{"compound": "LaY₂In₆", "space_group": "P6/mmm, No. 191", "method": "LDA", "remark": "doubtful", "density of electronic states g(E) within roughly 0.2 eV on either side of the Fermi level [states/eV per atom]": 0.449}